Computed values

[an optimally tuned hybrid (PBE-based)] HgZn2Te3 in Cc: tuned share of exact exchange at short range = 29.9 %, spread of the Wannier function that it's tuned on = 4.04 Å²
[an optimally tuned hybrid (PBE-based)] AgPS3 in C2/m: tuned share of exact exchange at short range = 27.8 %, spread of the Wannier function that it's tuned on = 2.21 Å²
[an optimally tuned hybrid (PBE-based)] NbW2S5Cl in R3m: tuned share of exact exchange at short range = 8.1 %, spread of the Wannier function that it's tuned on = 4.11 Å²
[an optimally tuned hybrid (PBE-based)] AgCuAl2S4 in I-42m: tuned share of exact exchange at short range = 31.3 %, spread of the Wannier function that it's tuned on = 2.08 Å²
[an optimally tuned hybrid (PBE-based)] Cs4Rb2MgV2PoO8 in P-3m1: tuned share of exact exchange at short range = 48.8 %, spread of the Wannier function that it's tuned on = 4.04 Å²
[an optimally tuned hybrid (PBE-based)] AgInGe2O6 in C2/c: tuned share of exact exchange at short range = 44.8 %, spread of the Wannier function that it's tuned on = 0.68 Å²
[an optimally tuned hybrid (PBE-based)] BOI in Pnma: tuned share of exact exchange at short range = 53.7 %, spread of the Wannier function that it's tuned on = 2.08 Å²
[an optimally tuned hybrid (PBE-based)] Sn3SiO4(PO4)2 in P1: tuned share of exact exchange at short range = 32.8 %, spread of the Wannier function that it's tuned on = 0.87 Å²
[an optimally tuned hybrid (PBE-based)] AgHg2BS4 in Pmn2_1: tuned share of exact exchange at short range = 24.1 %, spread of the Wannier function that it's tuned on = 2.26 Å²
[an optimally tuned hybrid (PBE-based)] CsCuZrSe2S in Cmcm: tuned share of exact exchange at short range = 29.9 %, spread of the Wannier function that it's tuned on = 3.10 Å²
[an optimally tuned hybrid (PBE-based)] InAsO4 in Pbcn: tuned share of exact exchange at short range = 26.0 %, spread of the Wannier function that it's tuned on = 0.96 Å²
[an optimally tuned hybrid (PBE-based)] Cu6SnSi2S9 in Cc: tuned share of exact exchange at short range = 25.1 %, spread of the Wannier function that it's tuned on = 3.50 Å²
[an optimally tuned hybrid (PBE-based)] BiGaF8 in C2/m: tuned share of exact exchange at short range = 36.7 %, spread of the Wannier function that it's tuned on = 0.57 Å²
[an optimally tuned hybrid (PBE-based)] marcasite-type RuAs2: tuned share of exact exchange at short range = 9.5 %, spread of the Wannier function that it's tuned on = 4.89 Å²
[an optimally tuned hybrid (PBE-based)] Be2SnSiP4 in Pmn2_1: tuned share of exact exchange at short range = 23.6 %, spread of the Wannier function that it's tuned on = 2.94 Å²
[an optimally tuned hybrid (PBE-based)] CsCu2VS4 in Ama2: tuned share of exact exchange at short range = 22.3 %, spread of the Wannier function that it's tuned on = 2.48 Å²
[an optimally tuned hybrid (PBE-based)] LiSr2BiSe in P6_3/mmc: tuned share of exact exchange at short range = 40.0 %, spread of the Wannier function that it's tuned on = 4.39 Å²
[an optimally tuned hybrid (PBE-based)] BaAg2GeS4 in I-42m: tuned share of exact exchange at short range = 28.2 %, spread of the Wannier function that it's tuned on = 2.45 Å²
[an optimally tuned hybrid (PBE-based)] Sr3PbO4 in Fmm2: tuned share of exact exchange at short range = 22.7 %, spread of the Wannier function that it's tuned on = 2.38 Å²
[an optimally tuned hybrid (PBE-based)] NbXeF7 in P2_1/c: tuned share of exact exchange at short range = 62.2 %, spread of the Wannier function that it's tuned on = 3.30 Å²
[an optimally tuned hybrid (PBE-based)] Ca7Mg2Te4Se5 in Imm2: tuned share of exact exchange at short range = 41.4 %, spread of the Wannier function that it's tuned on = 2.99 Å²
[an optimally tuned hybrid (PBE-based)] NaCa3AlAs2Se2 in P2/m: tuned share of exact exchange at short range = 30.8 %, spread of the Wannier function that it's tuned on = 3.15 Å²
[an optimally tuned hybrid (PBE-based)] CdBe3Te4 in I-42m: tuned share of exact exchange at short range = 34.9 %, spread of the Wannier function that it's tuned on = 3.43 Å²
[an optimally tuned hybrid (PBE-based)] CdSiN2 in Pna2_1: tuned share of exact exchange at short range = 23.0 %, spread of the Wannier function that it's tuned on = 1.48 Å²
[an optimally tuned hybrid (PBE-based)] Al6F19 in P1: tuned share of exact exchange at short range = 48.3 %, spread of the Wannier function that it's tuned on = 0.52 Å²
[an optimally tuned hybrid (PBE-based)] pyrochlore Y2Ge2O7 in Fd-3m: tuned share of exact exchange at short range = 26.3 %, spread of the Wannier function that it's tuned on = 1.01 Å²
[an optimally tuned hybrid (PBE-based)] Na2Mo2O7 in C2/m: tuned share of exact exchange at short range = 23.4 %, spread of the Wannier function that it's tuned on = 1.02 Å²
[an optimally tuned hybrid (PBE-based)] CaY2HfSe6 in C2/m: tuned share of exact exchange at short range = 36.0 %, spread of the Wannier function that it's tuned on = 2.61 Å²
[an optimally tuned hybrid (PBE-based)] LiTlCd2Te4 in I-42m: tuned share of exact exchange at short range = 28.9 %, spread of the Wannier function that it's tuned on = 7.89 Å²
[an optimally tuned hybrid (PBE-based)] CaC3H3Br2 in P-3: tuned share of exact exchange at short range = 39.9 %, spread of the Wannier function that it's tuned on = 2.38 Å²
[an optimally tuned hybrid (PBE-based)] chalcopyrite LiGaSe2: tuned share of exact exchange at short range = 35.5 %, spread of the Wannier function that it's tuned on = 2.25 Å²
[an optimally tuned hybrid (PBE-based)] HgF2·H2O in P2_1/c: tuned share of exact exchange at short range = 35.6 %, spread of the Wannier function that it's tuned on = 0.60 Å²